Computed values

| Crystal | Space group | System | lab value | Theory | Result |
|---|---|---|---|---|---|
| GeTi2O6 | C222 | - | - | PBEsol | ρ 2.594 g cm⁻³; mean NN distance 1.770 Å; unit-cell parameter a 5.658 Å; lattice parameter b 9.687 Å; c-axis length 6.174 Å; ⟨dNN⟩ (Ti site, 4-fold coordination) 1.804 Å |
| PbZnSSe | Pmm2 | - | - | PBE | ρ 5.460 g cm⁻³; mean NN distance 2.551 Å; unit-cell parameter a 4.127 Å; lattice parameter b 4.342 Å; c-axis length 6.509 Å; ⟨dNN⟩ (Pb site, 4-fold coordination) 2.906 Å |
| Cd4SSeTe2 | P3m1 | P3m1 site ordering, fraction of unlike pairs = 10% | - | PBE | ρ 5.299 g cm⁻³; mean NN distance 2.707 Å; unit-cell parameter a 4.489 Å; c-axis length 29.30 Å |
| SrBaHf2O6 | P4/mmm | - | - | LDA | ρ 8.310 g cm⁻³; mean NN distance 2.198 Å; unit-cell parameter a 4.077 Å; c-axis length 8.152 Å; ⟨dNN⟩ (Ba site, 12-fold coordination) 2.908 Å |
| Ta4WZrC6 | P3m1 | - | - | PBE | ρ 13.07 g cm⁻³; mean NN distance 2.231 Å; unit-cell parameter a 3.176 Å; c-axis length 15.57 Å; ⟨dNN⟩ (Zr site, 6-fold coordination) 2.321 Å |
| MgAg | Pm-3m | - | density 6.111 g/cm³ (beta', single crystal, 77 K), a = 3.31 Å (β, cP2) | LDA | ρ 6.498 g cm⁻³; mean NN distance 2.799 Å; unit-cell parameter a 3.232 Å; ⟨dNN⟩ (Ag site, 8-fold coordination) 2.799 Å |
| ScAlN2 | P3m1 | - | - | PBEsol | ρ 3.395 g cm⁻³; mean NN distance 1.939 Å; unit-cell parameter a 3.326 Å; c-axis length 5.103 Å; ⟨dNN⟩ (Sc site, 4-fold coordination) 2.045 Å |
| Ni6AlBi | Pmm2 | - | - | PBE | ρ 9.591 g cm⁻³; mean NN distance 2.529 Å; unit-cell parameter a 4.217 Å; lattice parameter b 5.358 Å; c-axis length 4.507 Å; ⟨dNN⟩ (Al site, 12-fold coordination) 2.594 Å |
| Ta5Hf3C8 | R-3m | - | - | PBEsol | ρ 14.02 g cm⁻³; mean NN distance 2.238 Å; unit-cell parameter a 3.178 Å; c-axis length 62.41 Å; ⟨dNN⟩ (Hf site, 6-fold coordination) 2.282 Å |
| SbFeO3 | R3c | AFM, alternating (0001) planes | - | LDA | ρ 6.528 g cm⁻³; mean NN distance 1.951 Å |
| YFe2B2 | I4/mmm | - | a = 3.546, c = 9.555 Å (CeAl2Ga2 type) | PBE | ρ 6.011 g cm⁻³; mean NN distance 2.190 Å; unit-cell parameter a 3.609 Å; c-axis length 9.426 Å; ⟨dNN⟩ (Y site, 16-fold coordination) 2.964 Å |
| In2AlSb3 | Cm | Cm site ordering, fraction of unlike pairs = 39% | - | PBEsol | ρ 5.257 g cm⁻³; mean NN distance 2.743 Å; unit-cell parameter a 14.99 Å; lattice parameter b 4.531 Å; c-axis length 12.79 Å; cell angle beta (conventional cell) 115.2 ° |
| YCrO3 | Pnma | AFM, alternating (010) planes | YCrO3 (Pnma): density 5780 kg/m³ | PBE | ρ 5.636 g cm⁻³; mean NN distance 2.046 Å |
| GaAl2BSb4 | Pm | - | - | PBE | ρ 4.789 g cm⁻³; mean NN distance 2.503 Å; unit-cell parameter a 6.966 Å; lattice parameter b 4.194 Å; c-axis length 7.377 Å; cell angle beta (conventional cell) 90.11 ° |
| CoPdNi2Ge4 | Pm | - | - | LDA | ρ 8.904 g cm⁻³; mean NN distance 2.336 Å; unit-cell parameter a 5.371 Å; lattice parameter b 3.366 Å; c-axis length 5.914 Å; cell angle beta (conventional cell) 90.39 ° |
| Sn4S5Se3 | Cm | Cm site ordering, fraction of unlike pairs = 50% | - | PBE+D3(BJ) | ρ 5.064 g cm⁻³; mean NN distance 2.621 Å; unit-cell parameter a 24.56 Å; lattice parameter b 3.734 Å; c-axis length 6.451 Å; cell angle beta (conventional cell) 104.8 ° |